First-principles data

r²SCAN predicts that a neutral iron monovacancy (V_Fe) in FeMo4Ta5 (No. 123) (40-atom cell) has a density of states within about 0.4 eV of the Fermi energy of 0.717 states/eV per atom, a spin polarization near the Fermi level of 0.74 % and a largest local spin magnetic moment μ_spin of 1.858 Bohr magnetons.
r²SCAN predicts that an arsenic-on-phosphorus substitution (As_P) (5-fold site) in molybdenum diphosphide (MoP2) (No. 36) (4.17% As) has a density of states within about 0.4 eV of the Fermi energy of 0.163 states/eV per atom.
r²SCAN gives Ta substituting for Hf in HfSb2 (P4/nmm) (1 in 8) a density of states within about 0.4 eV of the Fermi energy of 0.326 states/eV per atom.
r2SCAN+rVV10 gives a neutral selenium monovacancy (V_Se) (site 2 of 6) in WNbSe3Te (No. 156) (48-atom cell) (remark: doubtful: the cells may differ in a second way, such as a distortion that only some of them made, so their differences needn't come from the stated change) a density of states within about 0.4 eV of the Fermi energy of 0.498 states/eV per atom.
r²SCAN gives BaVO3 (R-3m) a density of states within about 0.4 eV of the Fermi energy of 0.353 states/eV per atom, a spin polarization near the Fermi level of 93.21 % and a largest local spin magnetic moment μ_spin of 0.940 Bohr magnetons.
HISS gives Sn2Pt3 (No. 62) a density of states within about 0.4 eV of the Fermi energy of 0.261 states/eV per atom.
HISS predicts that L12 TiPt3 (Pm-3m) has a density of states within about 0.4 eV of the Fermi energy of 0.295 states/eV per atom.
r²SCAN predicts that a sulfur-on-arsenic substitution (S_As) in SnCdGePAs (No. 1) (1 in 7) has a density of states within about 0.4 eV of the Fermi energy of 0.124 states/eV per atom.
HSE gives neutral antisite aluminum on the magnesium sublattice (Al_Mg) (next to 2 Cu and 10 Mg) in AlCuMg14 (No. 187) (48-atom cell) (remark: doubtful) a density of states within about 0.4 eV of the Fermi energy of 0.295 states/eV per atom.
HSEsol predicts that a platinum-on-cobalt substitution (Pt_Co) in CoNb2Si2 (No. 12) (1 in 6) has a density of states within about 0.4 eV of the Fermi energy of 0.345 states/eV per atom.
AM05 gives NiSr2Si3 (No. 25) a density of states within about 0.4 eV of the Fermi energy of 0.431 states/eV per atom.
GGA-PBEsol gives a gallium-on-silicon substitution (Ga_Si) in AgPt5Si (No. 123) (1 in 4) a density of states within about 0.4 eV of the Fermi energy of 0.749 states/eV per atom.
HSE03 predicts that Nb2CN (Cmc21) has a density of states within about 0.4 eV of the Fermi energy of 0.444 states/eV per atom.
HSE gives a neutral Ba interstitial in Ba4ZnAl (P4/mmm) (24-atom cell) a density of states within about 0.4 eV of the Fermi energy of 0.801 states/eV per atom.
optPBE-vdW gives GaCd3Pd8 (No. 1) a density of states within about 0.4 eV of the Fermi energy of 0.385 states/eV per atom.
r²SCAN gives Pt substituting for Co (3-fold site) in Co5B2Si (Fmmm) (1 in 20) a density of states within about 0.4 eV of the Fermi energy of 0.487 states/eV per atom, a spin polarization near the Fermi level of -28.16 %, a total magnetic moment per cell of 21.59 Bohr magnetons and a largest local spin magnetic moment μ_spin of 1.346 Bohr magnetons.
r²SCAN gives a bromine-on-sulfur substitution (Br_S) (site 1 of 2) in Sc4SeS3 (No. 65) (1 in 12) a density of states within about 0.4 eV of the Fermi energy of 0.532 states/eV per atom.
MS-B86bl predicts that As substituting for Ta in rock-salt TaC (Fm-3m) (1 in 27) has a density of states within about 0.4 eV of the Fermi energy of 0.271 states/eV per atom.
r²SCAN gives neutral antisite bismuth on the strontium sublattice (Bi_Sr) in BiAu3Sr4 (No. 139) (32-atom cell) a density of states within about 0.4 eV of the Fermi energy of 0.404 states/eV per atom.
revTPSS predicts that a cobalt-on-rhodium substitution (Co_Rh) in RhCr2 (No. 227) (1 in 8) has a density of states within about 0.4 eV of the Fermi energy of 0.873 states/eV per atom.
HSE gives a neutral calcium monovacancy (V_Ca) in SnAu8Ca2 (No. 2) (33-atom cell) a density of states within about 0.4 eV of the Fermi energy of 0.275 states/eV per atom.
vdW-DF3-opt1 predicts that a hydrogen-on-oxygen substitution (H_O) in anti-CdI2-type dititanium oxide (1 in 9) has a density of states within about 0.4 eV of the Fermi energy of 0.524 states/eV per atom.
r2SCAN+SOC gives GaPt9Hf2 (No. 123) a density of states within about 0.4 eV of the Fermi energy of 0.373 states/eV per atom.
DFT-LDA gives MoNbCr2N4 (No. 156) a density of states within about 0.4 eV of the Fermi energy of 0.536 states/eV per atom.